Simulation summary

crystal  space group  functional  E$_{mix}$ (ref. BNbO$_{4}$ and BNbS$_{4}$, both I41/amd) [meV atom⁻¹]
B$_{2}$Nb$_{2}$S$_{7}$O  Cm, No. 8  DFT-PBEsol  103.7